Computed values

ionizing electron–Nb(NH2)5 collision in the gas phase that yields the Nb(NH2)4 cation, a neutral NH2 fragment and 2 free electrons; PBE0-D3(BJ)//ωB97X-D3(BJ) (remark: not checked against measurements); reaction threshold energy from thermochemistry at 0 K 8.26 eV
aqueous reaction in which H2SO4 breaks the Sn-O bond of the Sn(CH3)(OH)2-OSn(OH)2CH3 cluster (a model for a tin-oxo metal oxide resist), 3 more waters included explicitly, 1 mol dm⁻³ etchant with its components already associated, metal first takes up the new ligand; ωB97M-V/SMD//B3LYP-D4 (remark: this method missed its lab check; the metal has fewer neighbors than in many solids, so may react far more easily than its film; the metal may hold too few waters; ωB97M-V's barriers on metals are below measured ones; forms with a further bridge, which can be much lower, were left out); gas-phase electronic energy term in the Gibbs free energy barrier ΔG‡ at 25 °C 71.8 kJ mol⁻¹; continuum solvation contribution to the Gibbs energy of activation at 25 °C -40.0 kJ mol⁻¹; ΔZPVE term in ΔG‡ (25 °C) -3.3 kJ mol⁻¹; thermal enthalpy term in the activation free energy at 25 °C -2.5 kJ mol⁻¹; −TΔ‡S (25 °C) 4.6 kJ mol⁻¹